DFT results

When CH3C(C)CH on Ni(111) is calculated with rev-vdW-DF2 (remark: this method missed its lab check), the formation energy (against CH4(g) and H2(g)) is 3.92 eV.